DFT results

formula	space group	case	theory	remark	result
H₂* → 2 H* on CH₂CHCH₂-precovered Ir(111) (2.9 CH₂CHCH₂/nm²)	-	in-plane cell area 1.03 nm²	optB88-vdW//rev-vdW-DF2	the same calculation in rev-vdW-DF2 missed its lab check on clean surfaces' barriers; the saddle is mainly another motion than the bond's breaking; the clean surface's value is doubtful	energy of the transition state less that on the clean surface, both relative to the gas 0.04 eV
scandium trialuminide	#221	germanium at the scandium position	RPBE	not checked against measurements	formation energy relative to that of Ge's most stable site (extreme Al-rich limit, where a native defect costs no energy) 0.34 eV; formation energy relative to that of Ge's most stable site (extreme Sc-rich limit, where a native defect costs no energy) 3.31 eV; formation energy relative to that of Ge's most stable site (chemical potentials midway between their two extremes) 1.83 eV
cyclo[C(CC)CHCHC(CH₂)CHCH](ads) + O(ads) → cyclo[C(CC)CHCHC(CH)CHCH](ads) + OH(ads) on Ru(0001)	-	-	r2SCAN+rVV10//rev-vdW-DF2	the same calculation in rev-vdW-DF2 missed its lab check	activation barrier from the separately adsorbed reactants 1.76 eV
Mg + Ge system (two neutral atoms in free space)	-	interaction energy as a fraction of the bare internuclear repulsion, lowest state identified	scalar-relativistic r2SCAN	not checked against measurements	screening function (1.8 Å apart) 0.000817; screening function (2 Å apart) 9.94e-05; screening function (2.2 Å apart) -0.000315; screening function (2.4 Å apart) -0.000523
α-cristobalite SiO2(101) with 4.9 single silanols per nm²	-	band of the O-H stretch of hydrogen-bonded OH bonded to Si (one mode per cell) at the reacting site after the step O-HfCl3* + N2H4 → O-HfCl2(NHNH2)* + HCl (earlier: HfCl4 binds at O-H and loses Cl as HCl), 1.6 nm² cell	r2SCAN+rVV10	the product may have lower forms	mean length of the stretching bonds 0.986 Å; Cartesian force constant between the bond's two atoms (along the bond) 37.6 eV/Å²; hydrogen-bond length from H to N 1.83 Å
ε-TaN(10-11) surface reaction TaNF₃(ad) + H(ad) → TaNF₂(ad) + HF(ad) (N termination)	-	-	RPBE//rev-vdW-DF2	freeing the products takes more than this barrier; probably too high; only an estimate, as no saddle converged; a reactant or product has no intact minimum	activation barrier from the separately adsorbed reactants 2.50 eV
amorphous phase of In-Ga-Zn-O with 1:4:1 cation stoichiometry	-	In atom (neighbours O at 2.09, 2.09, 2.12, 2.21 and 2.30 Å; nearest metal Ga at 3.11 Å; 4.92 Å from the defect) at an O vacancy (charge +1; the missing O was bonded to 3 Ga and 1 Zn; nearest metals Ga at 1.7 Å, Ga at 2.0 Å, Ga at 2.4 Å, Zn at 2.6 Å and Ga at 3.6 Å)	HSE06 on r2SCAN geometries	not checked against measurements; a learned potential made the glass; this method's Ga and In couplings were 30 to 70% too small in two measured radicals; the isotropic part lacks core polarization; this form is never the stable one in HSE06	isotropic ¹¹⁵In hyperfine coupling 123 MHz; principal ¹¹⁵In hyperfine value (smallest in size) 121 MHz; principal ¹¹⁵In hyperfine value (middle in size) 121 MHz; principal ¹¹⁵In hyperfine value (largest in size) 128 MHz
clean (100) surface of TiN	-	S atom (in F2S, which has no bond to the surface; bonded to 2 F) of reacted SF6 (split into F2S (with no bond to the surface) and 4 × F (on Ti)), coverage = 0.86/nm2	PBEsol ΔSCF on r2SCAN+rVV10 geometries	not checked against measurements; other products may be lower; a charge-transfer final state, so the main line may lie higher	core-level S 2p3/2 binding-energy shift (relative to S bonded to 6 F in gaseous SF6, after adding the adsorbate-free surface's work function) -11.98 eV
Ti5Si3	P63/mcm	-	PBEsol	not checked against measurements	ballistic conductance per area (across the (0001) plane) 0.407 ×10¹⁵ S/m²; ballistic conductance per area (across the (10-10) plane) 0.293 ×10¹⁵ S/m²; ballistic conductance per area (across the (11-20) plane) 0.291 ×10¹⁵ S/m²; ballistic conductance per area (across the (10-11) plane) 0.384 ×10¹⁵ S/m²; ballistic conductance per area (mean over all planes) 0.349 ×10¹⁵ S/m²
clean copper (111) surface	-	reaction 2 C6H5S* → (C6H5S)2 at a full inhibitor layer of benzenethiol (bound by PhSH → C6H5S* + ½ H2; 5.4 per nm²), A = 1.48 nm² per cell	rev-vdW-DF2//r2SCAN+rVV10	r2SCAN+rVV10 missed its lab check on layers' densities and losses	reaction energy (to the separated products) 1.85 eV
acid dissociation [Co(C₃H₂O₄)(H₂O)₄] ⇌ [Co(C₃H₂O₄)(OH)(H₂O)₃]⁻ + H⁺ in water	-	ligand, in any protonation state: malonate	r2SCAN-D4/SMD//B3LYP-D4 with no outer waters and a literature proton hydration energy	the same calculation in ωB97M-V/SMD missed its lab check; the method's mean absolute error on like measurements is 4.0 log units	pKa at 25 °C 11.9
O₂Si-back-bonded Si dangling bond near the SiO₂/Si(110) interface	-	1.4 Å into the amorphous SiO2 from interface 1, total charge 0, reaction: Si-H + H2O → Si-OH + H2	r2SCAN+rVV10	one path at one site in one model; not checked against measurements	energy of the initial state relative to the neutral passivated site alone and H2O in the gas -0.62 eV; energy of the transition state relative to the neutral passivated site alone and H2O in the gas 1.03 eV